Computed values

At the PBEsol level, the band of the symmetric Si-O stretch of O bonded to two Si (mixed with the Si-C stretch of CH2 bonded to C and Si; the lower in wavenumber of 2 such; one mode per cell) at the reacting site after the step O-H* + O-Si(nPr)Cl2* → (O)2Si(nPr)Cl* + HCl (earlier: Si(nPr)Cl3 binds at O-H and loses Cl as HCl) on amorphous SiO2 surface carrying 4.1 × 10¹⁴ OH/cm² (1.5 nm² cell) (remark: not checked against measurements; one small patch, and a learned potential made the glass; the product may have lower forms; less sure, as it couples to atoms that were held) shows an infrared intensity (per cell, field normal to the surface) of 2.5 km/mol. According to PBEsol, the band of the Ga-O stretch of OH bonded to Ga and In (one mode per cell) at the reacting site after the step O-SiH2(NHtBu)* + H2O → O-SiH2(OH)* + tBuNH2 (earlier: SiH2(NHtBu)2 binds at O-H and loses NHtBu as tBuNH2) on amorphous InGaZnO4 surface carrying 6.9 × 10¹⁴ OH/cm² (1.2 nm² cell) (remark: not checked against measurements; one small patch, and a learned potential made the glass; the product may have lower forms; rough, from few k-points) has an infrared intensity (per cell, summed over both in-plane directions) of 170 km/mol. At the r²SCAN+rVV10 level, the band of the O-H stretch of OH bonded to two Hf (one mode per cell) at the reacting site after the step O-H* + RuCp2 → O-Ru(C5H5)* + CpH on hydroxylated monoclinic HfO2(-111), with 2.3 terminal OH and 2.3 bridging OH per nm² (1.3 nm² cell) (remark: not checked against measurements; the product may have lower forms) shows an infrared intensity (per cell, field normal to the surface) of 2.7 km/mol. According to PBEsol, the band of the Ir-C stretch of CH2 bonded to C and Ir (mixed with the skeletal bend at CH bonded to two C, Ir and Pt; skeletal bend at C bonded to three C and Pt; one mode per cell) at the reacting site after the step Pt(MeCp)Me3 → C9H15Pt* + H* (Pt(MeCp)Me3 dissociates at a C-H bond of the ring's methyl) on bare Ir(111) (1.0 nm² cell) (remark: not checked against measurements; the product may have lower forms) has an infrared intensity (per cell, field normal to the surface) of 9.8 km/mol. According to PBEsol, the band of the umbrella of CH3 bonded to C (2 modes per cell) at the reacting site after the step Ru(dmbd)(CO)3 → Ru(dmbd)(CO)2* + CO (dmbd = 2,3-dimethylbutadiene) on hydroxylated (0001) surface of α-Al2O3 at a bridging OH coverage of 15.3 nm⁻² (1.4 nm² cell) (remark: not checked against measurements; the product may have lower forms) has an infrared intensity (per cell, field normal to the surface) of 8.4 km/mol. According to rev-vdW-DF2, the band of the wag of NH2 bonded to two Mo (one mode per cell) at the reacting site after the step NH3 → NH2* + H* (NH3 dissociates at a bond to H) on Mo(110), with half a layer of O in threefold hollows (2×1) (1.1 nm² cell) (remark: not checked against measurements; the product may have lower forms) has an infrared intensity (per cell, field normal to the surface) of 0.0 km/mol. According to r²SCAN+rVV10, the band of the antisymmetric C-H stretch of CH3 bonded to N (4 modes per cell) at the reacting site after the step SiMe3* → SiMe2* + Me* (earlier: SiMe3(NMe2) dissociates at its bond to NMe2) on clean (111) surface of aluminum (1.1 nm² cell) (remark: not checked against measurements; the product may have lower forms) has an infrared intensity (per cell, field normal to the surface) of 16 km/mol. According to rev-vdW-DF2, the band of the antisymmetric C-H stretch of CH3 bonded to three Ru (6 modes per cell) at the reacting site after the step AlMe2* → AlMe* + Me* (earlier: AlMe3 monomer dissociates at its bond to Me) on clean (0001) surface of ruthenium (1.0 nm² cell) (remark: not checked against measurements; one Me had left the Al atom beforehand, which the equation doesn't show; the product may have lower forms) has an infrared intensity (per cell, field normal to the surface) of 0.0 km/mol.